DFT results

[one-shot HSE06 on r²SCAN+rVV10 orbitals and geometries] free-standing (112) slab of tetragonal (P42/nmc) ZrO₂ with 8 cation layers, indexed in a 3.6 × 3.6 × 5.2 Å basis, double-sided H₂O adsorption, 4 per side per 37 Å² cell (remark: not checked against measurements; the bare film is only metastable; it may have no barrier to the lower form; sensitive to the arrangement of H; only metastable): IE shift vs. bare film (from bulk E_v, avg. of both faces) = -0.74 eV
[one-shot HSE06 on r²SCAN+rVV10 orbitals and geometries] a free-standing (011) film of 4 cation layers cut from polar orthorhombic (Pca21) Hf0.5Zr0.5O2, polar axis c, Hf and Zr in alternate planes, with 3 H2O taken up on each face and 1 × (H⁺ taken off on the positive face and H⁺ added on the negative face) per 37 Å² cell (remark: not checked against measurements; the bare film is only metastable; some molecules are loosely bound and turn easily; sensitive to the arrangement of H): IE shift vs. bare film (from bulk E_v, avg. of both faces) = 0.23 eV